DFT results

RPBE//rev-vdW-DF2 run on SiCl3CH2CHCH2* → CH2CHCH2* + SiCl3* over the Si-terminated (011) facet of RhSi (MnP-type structure, b < a < c) (remark: not checked against measurements) finished: energy of reaction with all species adsorbed separately = -0.48 eV